formula, space group, system, expt., functional, computed electronic band gap [eV]
ScGa2AlN4, P-42m, -, -, GW (G0W0@PBEsol), 3.69
hexagonal HfSiO4, No. 187, (10-10)-plane biaxial strain: -1%, unstrained HfSiO4 (amorphous): band gap 6.0 eV, HSEsol, 6.38
AlB3N4, P-6m2, -, -, SCAN, 2.86
orthorhombic Al2B2SbP3, No. 42, -, -, DFT-HSE06, 0.51
SbAsN2, -, 2D sheet, -, HSE06@PBE, 2.72
GaAlB2N4, P-6m2, at 2 GPa, -, PBE+D3(BJ), 2.02
monoclinic Hf2TiN3, No. 12, Immm ordering, -, DFT-PBE, 0.00
monoclinic GeSi2O6, No. 5, (001)-plane biaxial strain: -1%, -, HSE06@PBE, 6.52
trigonal ordered W0.5Mo0.5Se1.5Te0.5, No. 156, [11-20] axis strained uniaxially by -1.5%, -, PBE0, 1.87
tetragonal ordered MgSn0.5Si0.5N2, No. 82, (001)-plane biaxial strain: -3%, -, DFT-PBE, 2.32
cubic WO3, -, [110] axis strained uniaxially by -2%, WO3 (P21/c): band gap 2.6 eV (n-type), B3LYP, 1.99
hexagonal CaAgAs, No. 194, "under uniaxial strain of +3% in the [11-20] direction, other dimensions fixed", -, DFT (LDA), 0.00